DFT results

Co-Ni-Fe compound CoNi3Fe2 in No. 156 by MACE-MPA-0 (machine-learned potential) -> shear modulus (Hill average) 75.50 GPa, Young's modulus (Hill average) 198.4 GPa, elastic constant C11 302.0 GPa, elastic constant C12 121.8 GPa, elastic constant C13 99.18 GPa, elastic constant C33 357.7 GPa
IrCo3Ni in Imm2, +2% biaxial strain in the (010) plane, other dimensions held by SOGGA -> density of states within about 0.4 eV of the Fermi level 1.347 states/eV per atom, largest spin moment on one atom 1.693 μB
Mg3InN3 in P63/mmc by OFR2 -> volume 14.4 Å³/atom
Mo2SnC in R3m by r2SCAN meta-GGA -> density of states within about 0.2 eV of the Fermi level 0.677 states/eV per atom, mean Fermi velocity 4.092 10⁵ m/s
hafnium molybdenum nitride HfMo3N4 in No. 12, -3% uniaxial deformation along [001], cell otherwise fixed by DFT (PBEsol) -> density of states within about 0.2 eV of the Fermi level 0.353 states/eV per atom, energy relative to the unstrained cell 16.39 meV/atom, uniaxial stress, positive in tension -17.48 GPa
Fr4CuBr3 in Cmmm by DFT (PBEsol) -> energy of formation -1.18 eV/atom
silver gallium telluride AgGaTe2 in No. 38 by DFT-LDA -> density of states within about 0.4 eV of the Fermi level 0.281 states/eV per atom
ZrB2C in R-3m by MACE-MPA-0 (machine-learned potential) -> shear modulus (Hill average) 83.52 GPa, Young's modulus (Hill average) 222.4 GPa, elastic constant C11 504.1 GPa, elastic constant C12 201.2 GPa, elastic constant C13 97.25 GPa, elastic constant C33 289.7 GPa